formula  method  remark  result
Mg₀.₃₁₂₅Cd₀.₀₆₂₅Zn₀.₆₂₅O/ZnO, (0001) orientation, at the in-plane lattice constant of ZnO  HSE06 with spin–orbit coupling  -  electron barrier from the first layer into the second -0.263 eV; calculated first layer's gap 2.890 eV; calculated second layer's gap 2.472 eV
Ba₀.₅Sr₀.₅Sn₀.₅Ti₀.₅O₃/KNbO₃, (001) orientation, at the in-plane lattice constant of SrTiO₃  a dielectric-dependent hybrid with spin–orbit coupling  this method failed a lab check: barrier for electrons  electron barrier from the first layer into the second -2.135 eV
KNbO₃/BaZr₀.₅Ge₀.₅O₃, (001) orientation, at the in-plane lattice constant of KNbO₃  a dielectric-dependent hybrid with spin–orbit coupling  this method failed a lab check: barrier for electrons  electron barrier from the first layer into the second 3.009 eV
Y0.5Bi0.5Al0.75Sc0.25O3/YSc0.25In0.75O3 on SrTiO3(001)  a dielectric-dependent hybrid with spin–orbit coupling  this method failed a lab check: barrier for electrons  electron barrier from the first layer into the second 0.709 eV
SrZr₀.₅Hf₀.₅O₃/PbHfO₃, (001) orientation, at the in-plane lattice constant of SrZr₀.₅Hf₀.₅O₃  a dielectric-dependent hybrid with spin–orbit coupling  this method failed a lab check: barrier for electrons  electron barrier from the first layer into the second -1.309 eV
ZnSeTe (37.5% Te)/InP, (110) orientation, at the in-plane lattice constant of InP  HSE06 with spin–orbit coupling  this method failed a lab check: barrier for electrons  electron barrier from the first layer into the second -0.399 eV
AlAs/InAlP (18.75% In), (001) orientation, at the in-plane lattice constant of AlAs  HSE06 with spin–orbit coupling  -  electron barrier from the first layer into the second -0.266 eV; hole barrier from the first layer into the second 0.286 eV; calculated first layer's gap 1.992 eV; calculated second layer's gap 2.013 eV
InAlSb (87.5% In)/InGaSb (87.5% In), (110) orientation, at the in-plane lattice constant of In₀.₈₇₅Al₀.₁₂₅Sb  HSE06 with spin–orbit coupling  a layer has next to no gap  electron barrier from the first layer into the second -0.207 eV; hole barrier from the first layer into the second -0.059 eV; calculated first layer's gap 0.303 eV; calculated second layer's gap 0.037 eV
GaAs/In₀.₁₈₇₅Ga₀.₈₁₂₅As₀.₁₈₇₅P₀.₈₁₂₅, (001) orientation, at the in-plane lattice constant of GaAs  HSE06 with spin–orbit coupling  -  electron barrier from the first layer into the second 0.274 eV; hole barrier from the first layer into the second 0.288 eV; calculated first layer's gap 1.304 eV; calculated second layer's gap 1.866 eV
GaAsSb (12.5% Sb)/In₀.₂₅Al₀.₇₅P₀.₉₃₇₅Sb₀.₀₆₂₅, (110) orientation, at the in-plane lattice constant of GaAs  HSE06 with spin–orbit coupling  -  electron barrier from the first layer into the second 0.021 eV; hole barrier from the first layer into the second 0.819 eV; calculated first layer's gap 1.073 eV; calculated second layer's gap 1.914 eV
CaTiO₃/Sr₀.₅Pb₀.₅TiO₃, (001) orientation, at the in-plane lattice constant of NaTaO₃  a dielectric-dependent hybrid with spin–orbit coupling  this method failed a lab check: barrier for electrons  electron barrier from the first layer into the second -0.256 eV
β-(Al₀.₇₅Ga₀.₂₅)₂O₃/β-(Al₀.₆₂₅Ga₀.₃₇₅)₂O₃, (−201) orientation, at the in-plane lattice constant of β-Al₀.₇₅Ga₁.₂₅O₃  a dielectric-dependent hybrid with spin–orbit coupling  -  electron barrier from the first layer into the second -0.176 eV; calculated first layer's gap 6.859 eV; calculated second layer's gap 6.578 eV
GaAs0.4375Sb0.5625/InP on InP(001)  HSE06 with spin–orbit coupling  -  electron barrier from the first layer into the second -0.180 eV; hole barrier from the first layer into the second 0.872 eV; calculated first layer's gap 0.693 eV; calculated second layer's gap 1.384 eV
PbSn₀.₅Ti₀.₅O₃/YAl₀.₅Lu₀.₅O₃, (001) orientation, at the in-plane lattice constant of YAl₀.₅Lu₀.₅O₃  a dielectric-dependent hybrid with spin–orbit coupling  this method failed a lab check: barrier for electrons  electron barrier from the first layer into the second 3.455 eV
In₀.₇₅Al₀.₂₅As₀.₈₇₅P₀.₁₂₅/InGaAs (68.75% In), (110) orientation, at the in-plane lattice constant of In₀.₆₈₇₅Ga₀.₃₁₂₅As  HSE06 with spin–orbit coupling  -  electron barrier from the first layer into the second -0.339 eV; hole barrier from the first layer into the second -0.173 eV; calculated first layer's gap 0.971 eV; calculated second layer's gap 0.459 eV
AgTaO3/K0.5Ag0.5NbO3 on K0.5Ag0.5NbO3(001)  a dielectric-dependent hybrid with spin–orbit coupling  this method failed a lab check: barrier for electrons  electron barrier from the first layer into the second -0.720 eV